Crystal & Space group & Case & Method & Result \\
\hline
La$_{18}$Mn$_{8}$GeSb$_{36}$ & C2 & - & r²SCAN & calculated band gap E$_{g}$ 0.00 eV \\
KCuTe2 & P4/nmm & - & r2SCAN+rVV10 & elongation of the Wulff polyhedron 1; degree of flatness of the equilibrium particle shape 1; area fraction of the dominant facet family in the Wulff shape 25 %; area-averaged γ of the equilibrium crystal shape (ECS) 0.375 J m⁻²; energy of formation for a particle 5 nanometres in size -0.481 eV atom⁻¹; degree of sphericity of the equilibrium crystal habit 0.96 \\
rock-salt zinc oxide & - & - & derived from r2SCAN, and from the RPA on the lowest face (on RPBE's orbitals, with r2SCAN's relaxation) & Griffith critical stress intensity factor from the random-phase approximation 0.576 MPa √m \\
Sr$_{2}$Ti$_{2}$O$_{5}$ & P4/mmm & (001)-oriented surface & r²SCAN & surface energy σ 1.12 J m⁻² \\